- rhombohedral MgPtO3 (R3c): DFT-r2SCAN (remark: without LO-TO splitting) top zone-centre optical mode 644 cm⁻¹
- monoclinic LiLuHfTe4 (P2/m): DFT-r2SCAN (remark: without LO-TO splitting) top zone-centre optical mode 259 cm⁻¹
- monoclinic KLaPdO3 (C2/m): r2SCAN+rVV10 (remark: without LO-TO splitting) top zone-centre optical mode 620 cm⁻¹
- orthorhombic RbAgHgS2 (Cmme): r2SCAN+rVV10 (remark: without LO-TO splitting) top zone-centre optical mode 330 cm⁻¹
- hexagonal KBeBO3 (P63/m): r2SCAN+rVV10 (remark: without LO-TO splitting) top zone-centre optical mode 1269 cm⁻¹
- orthorhombic Li2Si2O5 (Ccc2): r2SCAN+rVV10 (remark: without LO-TO splitting) top zone-centre optical mode 1179 cm⁻¹
- monoclinic Nd2MgTi4O12 (Pm): DFT-r2SCAN (remark: without LO-TO splitting) top zone-centre optical mode 829 cm⁻¹
- orthorhombic Hg2Ta2O7 (Imma): DFT-r2SCAN (remark: without LO-TO splitting) top zone-centre optical mode 942 cm⁻¹
- cubic Cs2RbBiF6 (Fm-3m): DFT-r2SCAN (remark: without LO-TO splitting) top zone-centre optical mode 469 cm⁻¹
- tetragonal Rb2GeCl2F4 (I4/mmm): DFT-r2SCAN (remark: without LO-TO splitting) top zone-centre optical mode 586 cm⁻¹
- triclinic RuSi4P4 (P1): r2SCAN+rVV10 (remark: without LO-TO splitting) top zone-centre optical mode 526 cm⁻¹
- orthorhombic RbLiHfF6 (Pnma): DFT-r2SCAN (remark: without LO-TO splitting) top zone-centre optical mode 611 cm⁻¹